DFT results

crystal & symmetry & case & method & remark & result \\
\hline
W2AgNi intermetallic & Pmmm & - & DFT (PBEsol) & - & calculated band-gap energy 0.0 eV \\
Ca2V2O5 (calcium vanadium oxide) & Pbam & under uniaxial strain of +2.4% in the [100] direction & DFT (PBE) & not the ground state & D(E) averaged from about 0.4 eV below to about 0.4 eV above EF 0.512 states/eV per atom; electron spin polarization in an energy window around EF 66.24 %; maximum local spin moment 1.618 μB; energy difference ΔE with respect to the unstrained lattice 2.249 meV atom⁻¹; σ_uniaxial (tensile > 0) 2.371 GPa \\